Crystal & Space group & Case & Theory & Result \\
\hline
In3GaSe2S2 & R3m & uniaxially strained by +3% along [11-20] & rVV10 & ΔE vs. the undeformed cell 4.278 meV/atom; uniaxial normal stress (compression negative) 1.616 GPa \\
Zr2CS MAX phase & - & (10-10)-plane biaxial strain: +3%, cell clamped out of plane & PET-OMat-S (machine-learned potential) & ΔE vs. the undeformed cell 32.00 meV/atom; average in-plane stress (σxx + σyy)/2 (tensile > 0) 10.05 GPa \\